Simulation summary

Calculations on initially bare TiN(100), after replacing 5.6 N per nm² by 2 O each (0.71 nm² surface cell) with r2SCAN+rVV10 (remark: a rebuilt layer, which a real surface needn't reach) yield an initial-state mean Bader charge of the surface titanium atoms that go on to bond 1 added O of 1.79 e, a ⟨q_Bader⟩ after modification, surface Ti coordinated by 1 added O of 1.89 e, an average initial length of the Ti–N back bonds left unbroken by the modification, for surface Ti atoms that bond to 1 added O of 2.107 Å and a dbb(Ti–N), mean over intact back bonds, after modification, surface Ti bonded to 1 added O of 2.120 Å.
With r2SCAN with a full core hole, we obtain for an O atom (neighbours Zn at 1.92 Å (which has 4 O), In at 2.16 Å (6 O), In at 2.17 Å (6 O), In at 2.24 Å (5 O)) in In-Ga-Zn oxide (amorphous, 4:1:1 metal atomic ratio) (pristine, quenched model 4, 1 eV broadening, energies calibrated against the measured ZnO peak) (remark: not checked against measurements; a learned potential made the glass) a σ_peak (O K-edge absorption, 1st of 3 peaks) of 1.01 Mb, an O K-edge XANES peak height (absolute cross section, 2nd of 3 peaks) of 0.90 Mb and an O K-edge NEXAFS cross section at the 3rd of 3 maxima of 0.89 Mb.